First-principles data

Q: What does PBEsol give for perovskite CaTiO3 with 1 Sc for Ti and 1 Ta for Ti in 8 formula units (lowest arrangement found, stress-free, space group P1, pseudocubic axes a ≤ b ≤ c, single domain at 0 K and fixed strain) (remark: the same calculation in r2SCAN+rVV10 missed its lab check; functionals disagree on how polar it is; the cell is polar, so this may be a frozen ferroelectric's response; r2SCAN+rVV10 overestimates undoped CaTiO3's permittivity)?
A: The second-largest eigenvalue of the total (electronic + ionic) dielectric tensor is 109 and the static relative permittivity ε_r (maximum principal value) is 154.